compound  functional  remark  activation barrier from the adsorbed reactant [eV]
reaction Cu(C2H4)* → Cu* + C2H4* on Al/Cu-terminated η2-CuAl(001) (axes b < c < a)  optB88-vdW//rev-vdW-DF2  the same calculation in rev-vdW-DF2 missed its lab check  0.47